First-principles data

r2SCAN+rVV10 predicts that a Hf-for-Ge substitution (Hf_Ge) in ordered GeSe0.25S0.75 (space group P-1, triclinic) (ordered alloy, Wyckoff position 2i, coordinated by 3 S at an average distance of 2.44 Å) has a net atomic charge of Hf from Bader analysis, defect charge state +2 of 2.16 e, a net atomic charge of Hf from Bader analysis, defect charge state +1 of 1.96 e and a net atomic charge of Hf from Bader analysis, defect charge state 0 of 1.94 e.